Calculations on interstitial Au in m-hafnia (charge 0, spin 1/2, about C1 symmetry, nucleus: O with 3 Hf at 2.15 to 2.31 Å and 1 Au at 2.17 Å, 2.17 Å from the atom with the most spin) with r2SCAN on HSE06 geometries (remark: this charge is never the stable one) yield an oxygen-17 quadrupole coupling constant (QCC) of -2.88 MHz and a spin density integrated over the atom's Voronoi cell of 0.073 electrons. With r2SCAN on HSE06 geometries, we obtain for Mg replacing Si adjacent to As replacing Si in α-quartz silicon dioxide in P3_221, #154 (charge 0, spin 1/2, about C1 symmetry, nucleus: O with 1 Si at 1.61 Å and 1 Mg at 1.90 Å, with the most spin) (remark: HSE06, which gave the structure, may spread the hole too far) an oxygen-17 quadrupole coupling constant (QCC) of -8.39 MHz and a spin density integrated over the atom's Voronoi cell of 0.526 electrons.